First-principles data

crystal & space group & theory & result \\
\hline
Cs2La2CeSe6 & C2/m & r2SCAN+rVV10 & effective mass of holes at 14° to the a-axis 1.3 m_0; hole effective mass along [010] 1.7 m_0; hole effective mass at 14° from the normal to the ab plane 5.0 m_0 \\
orthorhombic In$_2$SnTeO$_8$ & Cmmm & r²SCAN & hole effective mass along the a axis 1.3 m_0; hole eff. mass (c direction) 2.1 m_0; hole effective mass along [010] 2.4 m_0 \\